Calculated properties

Formula	Symmetry	System	Functional	Average DOS within approximately ±0.2 eV of the Fermi level [states/eV per atom]	Energy relative to the unstrained structure [meV atom⁻¹]	⟨σ_∥⟩ (tension positive) [GPa]
ScTe	P6_3/mmc, no. 194	(0001) in-plane biaxial strain of +2%	DFT (PBEsol)	0.558	4.668	1.584